r²SCAN+rVV10 run on free-standing (001) slab of tetragonal (P42/nmc) ZrO2 with 6 cation layers, Miller indices referred to a 3.6 × 3.6 × 5.2 Å cell, under -1.5% biaxial strain, clean surfaces (remark: not checked against measurements) finished: ECoN in cation layer 1 from the surface (mean of both sides) = 4.6, ECoN in cation layer 2 from the surface (mean of both sides) = 5.8, ECoN in cation layer 3 from the surface (mean of both sides) = 6.25
r²SCAN+rVV10 run on free-standing (110) slab of tetragonal (P42/nmc) Hf0.5Zr0.5O2 with 6 cation layers, cations ordered in alternating Hf and Zr planes, 4 H2O added to each face of the 26 Å² surface cell, Miller indices for a 3.6 × 3.6 × 5.2 Å cell (remark: not checked against measurements) finished: ECoN in cation layer 1 from the surface (mean of both sides) = 7.7, ECoN in cation layer 2 from the surface (mean of both sides) = 6.3, ECoN in cation layer 3 from the surface (mean of both sides) = 6.8
r²SCAN+rVV10 run on slab model of the monoclinic HfO2 (111) surface (P21/c, free-standing, 5 cation layers), adsorbate density 4 HF/49 Å² on each face (remark: not checked against measurements) finished: ECoN in cation layer 1 from the surface (mean of both sides) = 6.6, ECoN in cation layer 2 from the surface (mean of both sides) = 6.7, ECoN in cation layer 3 from the surface (mean of both sides) = 6.8
r²SCAN+rVV10 run on a free-standing (010) film of 10 cation layers cut from β (C2/m) Ga2O3, indexed on a 12.2 × 3.0 × 5.8 Å cell, with 3 HCl taken up on each face per 69 Å² cell (remark: not checked against measurements; sensitive to the arrangement of H) finished: effective coordination number CN_eff for cation plane 1, starting from the termination with the higher vacuum level = 4.1, effective coordination number CN_eff for cation plane 2, starting from the termination with the higher vacuum level = 4.7, effective coordination number CN_eff for cation plane 3, starting from the termination with the higher vacuum level = 4.9, effective coordination number CN_eff for cation plane 4, starting from the termination with the higher vacuum level = 4.9, effective coordination number CN_eff for cation plane 5, starting from the termination with the higher vacuum level = 4.9, effective coordination number CN_eff for cation plane 6, starting from the termination with the higher vacuum level = 4.9